Ni3Sn (space group Fm-3m)
functional: r2SCAN meta-GGA
density: 9.680 g/cm³
mean distance to the nearest neighbour: 2.542 Å
lattice constant a: 5.870 Å
mean distance from the Ni site to its 8 nearest neighbours: 2.542 Å
observed: a = 5.98 Å (Fe3Al type (D0_3))